Simulation summary

- otherwise unpassivated AlAs(110) surface, reaction AsH2C(CH3)3(g) + CH3* → AsHC(CH3)3* + CH4(g) (exchange with a surface group; the molecule's H atom bonds to the surface group's C atom, and the rest of the molecule stays on the surface) at a surface Al atom, H* on an As next to the site, 1.36 nm² cell: r2SCAN+rVV10 q_Bader of the reacting C atom at the TS -0.67 e, q_Bader of the reacting As atom at the TS -0.03 e, q_Bader of the reacting H atom at the TS 0.18 e
- α-cristobalite SiO2(101) surface with 4.9 single silanols/nm², etch step (*CH2)SiF(CH3)2 + HF(g) → *CH3 + SiF2(CH3)2(g) (HF breaking the last Si-C back bond), A_cell = 1.63 nm²: r2SCAN+rVV10 (remark: charges from the smooth valence density) q_Bader(reacting C) at the TS -1.33 e, q_Bader(reacting Si) at the TS 2.92 e, q_Bader(reacting F) at the TS -0.80 e, q_Bader(reacting H) at the TS 0.47 e
- otherwise unpassivated InAs(110) surface, reaction In(CH3)2* → InCH3* + CH3* (decomposition of an adsorbed fragment; the group's CH3 moves to a surface In atom that is three or more bonds from its site, and its In atom bonds to a surface In atom that is bonded to its site) at two bonded surface atoms (In-CH3 and As-In(CH3)2), in-plane supercell area 1.57 nm²: r2SCAN+rVV10 q_Bader of the reacting C atom at the TS -0.46 e
- otherwise H-covered diamond(110), reaction SiH3* → SiH2* + H* (decomposition of an adsorbed fragment; the group's H moves to a surface C atom that is bonded to its site) at two bonded surface atoms (C-SiH3 and bare C), A_cell = 1.07 nm²: r2SCAN+rVV10 (remark: the reference surface relaxed to a lower form; charges from the smooth valence density) QTAIM charge on the reacting C atom at the transition state -0.07 e, QTAIM charge on the reacting Si atom at the transition state 2.23 e, QTAIM charge on the reacting H atom at the transition state -0.33 e